PET-OMAD-S (machine-learned potential) gives BaCd2P2 (P-3m1) (+1.5% biaxial strain in the (11-20) plane) an atomic volume of 25.3 Å³ per atom.

SevenNet-l3i5+D3(BJ) (machine-learned potential) predicts that C4H12Si (Pnma) (at 2 GPa) has an atomic volume of 7.5 Å³ per atom.

EAM (force field) predicts that Zr2Al3 (Fdd2) (-1% biaxial strain in the (001) plane) (remark: doubtful: it relaxed to a cell whose proportions differ from the given one's by over 8%) has an atomic volume of 19.8 Å³ per atom.

vdW-DF gives CH4 (I-43m) (at 1.5 GPa) an atomic volume of 8.4 Å³ per atom.

MACE-MPA-0 (machine-learned potential) gives Sc4RuNi2Zn (R-3m) an atomic volume of 16.8 Å³ per atom.

MACE-MPA-0 (machine-learned potential) predicts that Cu2Ag7 (P-31m) (at 6 GPa) has an atomic volume of 15.9 Å³ per atom.

SevenNet-0 (machine-learned potential) gives Cd3Pb3S2Se4 (P3m1) an atomic volume of 33.1 Å³ per atom.

DFT (PBEsol) gives AuCuIn2 (P-6m2) an atomic volume of 18.9 Å³ per atom.

DFT (PBEsol) predicts that Hf4Pt3Au (Pm) has an atomic volume of 18.6 Å³ per atom.

WC gives Mg6LaSc (P4/mmm) an atomic volume of 23.9 Å³ per atom.

HSE12s+SOC gives Ba10N4SeS3 (P1) an atomic volume of 30.8 Å³ per atom.

DFT (r2SCAN) predicts that YScZnIn (P4/nmm) has an atomic volume of 22.5 Å³ per atom.